r²SCAN gives the point defect Pt$_\text{Ir}$ in IrNi$_2$ [I4/mmm, #139] (Pt doping level: 11.1%) a DOS near E$_F$ (about ±0.4 eV) of 1.601 states/eV per atom. HSE gives the point defect P$_\text{N}$ in ZrTiN [Pmmn, #59] (1 of 8 replaced) a DOS near E$_F$ (about ±0.4 eV) of 0.475 states/eV per atom. SCAN predicts that MgYZn4 [P6/mmm] has a DOS near E$_F$ (about ±0.4 eV) of 0.444 states/eV per atom. GGA-PBEsol gives Ni substituting for Mg (site 1 of 2) in Mg3Sc9O2 [P-3m1] (1 in 6) a DOS near E$_F$ (about ±0.4 eV) of 1.039 states/eV per atom.